Simulation summary

Co(BC<sub>4</sub>N<sub>4</sub>)<sub>2</sub>·2H<sub>2</sub>O (C2)
functional: r²SCAN+rVV10
density: 1.62 g/cm^3

UCuGa (P6<sub>3</sub>/mmc)
functional: DFT-r2SCAN
density: 11.7 g/cm^3

Bi<sub>3</sub>Se<sub>4</sub> (Cmmm)
functional: r²SCAN+rVV10
density: 7.49 g/cm^3

BaNb2Xe5F22 (Fmmm)
functional: DFT-r2SCAN
remark: elastically unstable
density: 3.99 g/cm^3